{"formula": "gaseous Al(N(CH3)2)3", "case": "10 Pa partial pressure, N2 buffer gas at 100 Pa", "xc": "unimolecular rate theory on r2SCAN-D4//PBE0-D3(BJ)", "remark": "the same calculation in ωB97M-V missed its lab check on main-group rates; the vapour is mostly oligomers, which may decompose faster; faster routes may be missing", "log10 of the total one-step unimolecular decomposition rate by way of monomers in s⁻¹ (100 °C)": -16.1, "log10 of the total one-step unimolecular decomposition rate by way of monomers in s⁻¹ (200 °C)": -8.3, "log10 of the total one-step unimolecular decomposition rate by way of monomers in s⁻¹ (300 °C)": -3.2, "log10 of the total one-step unimolecular decomposition rate by way of monomers in s⁻¹ (400 °C)": 0.4, "temperature at which the total one-step unimolecular decomposition rate by way of monomers reaches 0.01 s⁻¹ [°C]": 330}
{"formula": "gaseous Cu(iPr-amd)", "case": "10 Pa in 100 Pa of N2, iPr-amd: N,N'-diisopropylacetamidinate", "xc": "unimolecular rate theory on CCSD(T)//PBE0-D3(BJ)", "remark": "the same calculation in ωB97M-V missed its lab check on main-group rates; the vapour is mostly oligomers, which may decompose faster; faster routes may be missing", "log10 of the total one-step unimolecular decomposition rate by way of monomers in s⁻¹ (100 °C)": -21.2, "log10 of the total one-step unimolecular decomposition rate by way of monomers in s⁻¹ (200 °C)": -10.9, "log10 of the total one-step unimolecular decomposition rate by way of monomers in s⁻¹ (300 °C)": -4.9, "log10 of the total one-step unimolecular decomposition rate by way of monomers in s⁻¹ (400 °C)": -0.8, "temperature at which the total one-step unimolecular decomposition rate by way of monomers reaches 0.01 s⁻¹ [°C]": 365}